Within r2SCAN meta-GGA, Cu2Au6Zn in P42/mnm is found to have a mean Bader effective charge QB of Cu of 0.39 e, a mean Bader effective charge QB of Au of -0.25 e and a mean Bader effective charge QB of Zn of 0.69 e.

LiMgInMo3O12 in P-1 was studied in r2SCAN meta-GGA, where its mean Bader effective charge QB of Li equals 0.91 e, its mean Bader effective charge QB of Mg equals 1.78 e, its mean Bader effective charge QB of In equals 2.11 e, its mean Bader effective charge QB of Mo equals 2.77 e and its mean Bader effective charge QB of O equals -1.09 e.

Within r2SCAN+rVV10, Ba2Ag2AsP in P-6m2 is found to have a mean Bader effective charge QB of Ba of 1.34 e, a mean Bader effective charge QB of Ag of -0.17 e, a mean Bader effective charge QB of As of -1.11 e and a mean Bader effective charge QB of P of -1.21 e.

MgPt4In3 in I4/mmm was studied in r2SCAN meta-GGA, where its mean Bader effective charge QB of Mg equals 1.64 e, its mean Bader effective charge QB of Pt equals -1.05 e and its mean Bader effective charge QB of In equals 0.86 e.

Within r2SCAN+rVV10, FeTaSe3 in Cmc2_1 is found to have a mean Bader effective charge QB of Fe of 0.67 e, a mean Bader effective charge QB of Ta of 1.70 e and a mean Bader effective charge QB of Se of -0.79 e.

Within r2SCAN+rVV10, K3Ce2YS6 in C2/m is found to have a mean Bader effective charge QB of K of 0.81 e, a mean Bader effective charge QB of Ce of 1.88 e, a mean Bader effective charge QB of Y of 2.04 e and a mean Bader effective charge QB of S of -1.37 e.

Within r2SCAN meta-GGA, CuAg4Au5 in P4/mmm is found to have a mean Bader effective charge QB of Cu of 0.38 e, a mean Bader effective charge QB of Ag of 0.21 e and a mean Bader effective charge QB of Au of -0.25 e.

Within r2SCAN meta-GGA, CrNi2Ir in I-4m2 is found to have a mean Bader effective charge QB of Cr of 0.98 e, a mean Bader effective charge QB of Ni of -0.05 e and a mean Bader effective charge QB of Ir of -0.89 e.

Within r2SCAN meta-GGA, CaAl2Si2 in P-3m1 is found to have a mean Bader effective charge QB of Ca of 1.40 e, a mean Bader effective charge QB of Al of 1.86 e and a mean Bader effective charge QB of Si of -2.56 e.

SrTeO3·H2O in P21/c was studied in r2SCAN+rVV10, where its mean Bader effective charge QB of Sr equals 1.68 e, its mean Bader effective charge QB of H equals 0.63 e, its mean Bader effective charge QB of Te equals 2.29 e and its mean Bader effective charge QB of O equals -1.30 e.

KCN7 (potassium azidotetrazolate) in P2_1/c was studied in r2SCAN meta-GGA, where its mean Bader effective charge QB of K equals 0.89 e, its mean Bader effective charge QB of C equals 1.52 e and its mean Bader effective charge QB of N equals -0.34 e.

K4NaNp3O8 in R-3m was studied in r2SCAN+U, where its mean Bader effective charge QB of K equals 0.81 e, its mean Bader effective charge QB of Na equals 0.87 e, its mean Bader effective charge QB of Np equals 2.29 e and its mean Bader effective charge QB of O equals -1.37 e.

CsTl2U3S8 in Cm was studied in r2SCAN+rVV10, where its mean Bader effective charge QB of Cs equals 0.84 e, its mean Bader effective charge QB of Tl equals 0.58 e, its mean Bader effective charge QB of U equals 2.14 e and its mean Bader effective charge QB of S equals -1.05 e.

CaCu4Si2 in Cmmm was studied in r2SCAN meta-GGA, where its mean Bader effective charge QB of Ca equals 1.38 e, its mean Bader effective charge QB of Cu equals -0.19 e and its mean Bader effective charge QB of Si equals -0.32 e.

AlSb (aluminium antimonide) in P4_2/mnm was studied in r2SCAN+rVV10, where its mean Bader effective charge QB of Al equals 1.80 e and its mean Bader effective charge QB of Sb equals -1.80 e.

Within r2SCAN+rVV10, C6H10Cl2N2 in C2/c is found to have a mean Bader effective charge QB of C of 0.09 e, a mean Bader effective charge QB of H of 0.33 e, a mean Bader effective charge QB of N of -1.21 e and a mean Bader effective charge QB of Cl of -0.74 e.

Within r2SCAN+rVV10, SrLa2Te3 in Immm is found to have a mean Bader effective charge QB of Sr of 1.41 e, a mean Bader effective charge QB of La of 1.53 e and a mean Bader effective charge QB of Te of -1.49 e.

Na2Mg2O3 in P2_1/c was studied in r2SCAN meta-GGA, where its mean Bader effective charge QB of Na equals 0.85 e, its mean Bader effective charge QB of Mg equals 1.72 e and its mean Bader effective charge QB of O equals -1.71 e.

Sr8Au3In4N5 in Immm was studied in r2SCAN meta-GGA, where its mean Bader effective charge QB of Sr equals 1.41 e, its mean Bader effective charge QB of Au equals -0.19 e, its mean Bader effective charge QB of In equals -0.65 e and its mean Bader effective charge QB of N equals -1.61 e.

CaAgSi in Imm2 was studied in r2SCAN meta-GGA, where its mean Bader effective charge QB of Ca equals 1.37 e, its mean Bader effective charge QB of Ag equals -0.68 e and its mean Bader effective charge QB of Si equals -0.70 e.

Within r2SCAN meta-GGA, CrPdPt3 in C2/m is found to have a mean Bader effective charge QB of Cr of 1.06 e, a mean Bader effective charge QB of Pd of 0.05 e and a mean Bader effective charge QB of Pt of -0.37 e.

In2ThSnTe4 in P2/m was studied in r2SCAN+rVV10, where its mean Bader effective charge QB of In equals 0.53 e, its mean Bader effective charge QB of Th equals 1.97 e, its mean Bader effective charge QB of Sn equals 0.71 e and its mean Bader effective charge QB of Te equals -0.94 e.

Within r2SCAN meta-GGA, La3CoPd in P2_1/c is found to have a mean Bader effective charge QB of La of 0.97 e, a mean Bader effective charge QB of Co of -1.20 e and a mean Bader effective charge QB of Pd of -1.71 e.

Within r2SCAN meta-GGA, CuCrRhSe4 in Imma is found to have a mean Bader effective charge QB of Cu of 0.48 e, a mean Bader effective charge QB of Cr of 1.23 e, a mean Bader effective charge QB of Rh of 0.36 e and a mean Bader effective charge QB of Se of -0.52 e.

Within r2SCAN meta-GGA, NbNiZn in P-62m is found to have a mean Bader effective charge QB of Nb of 0.93 e, a mean Bader effective charge QB of Ni of -0.72 e and a mean Bader effective charge QB of Zn of -0.20 e.

Within r2SCAN meta-GGA, Ti3NSe in Cmcm is found to have a mean Bader effective charge QB of Ti of 1.20 e, a mean Bader effective charge QB of N of -1.95 e and a mean Bader effective charge QB of Se of -1.65 e.

Within r2SCAN meta-GGA, Ca2YMg in P4mm is found to have a mean Bader effective charge QB of Ca of 0.97 e, a mean Bader effective charge QB of Y of -0.30 e and a mean Bader effective charge QB of Mg of -1.65 e.

mullite-type Bi2Ga2Al2O9 was studied in r2SCAN meta-GGA, where its mean Bader effective charge QB of Bi equals 1.94 e, its mean Bader effective charge QB of Ga equals 2.01 e, its mean Bader effective charge QB of Al equals 2.57 e and its mean Bader effective charge QB of O equals -1.45 e.

Within r2SCAN meta-GGA, LuMn2Ge2 in I4/mmm is found to have a mean Bader effective charge QB of Lu of 1.64 e, a mean Bader effective charge QB of Mn of 0.36 e and a mean Bader effective charge QB of Ge of -1.19 e.

Within r2SCAN meta-GGA, CsNa2Cu3As2 in R-3m is found to have a mean Bader effective charge QB of Cs of 0.71 e, a mean Bader effective charge QB of Na of 0.82 e, a mean Bader effective charge QB of Cu of -0.06 e and a mean Bader effective charge QB of As of -1.08 e.

Within r2SCAN meta-GGA, Pd5ZnIn4 in P4/mmm is found to have a mean Bader effective charge QB of Pd of -0.59 e, a mean Bader effective charge QB of Zn of 0.46 e and a mean Bader effective charge QB of In of 0.62 e.

Cs2Mg3I8 in C2/m was studied in r2SCAN+rVV10, where its mean Bader effective charge QB of Cs equals 0.83 e, its mean Bader effective charge QB of Mg equals 1.68 e and its mean Bader effective charge QB of I equals -0.84 e.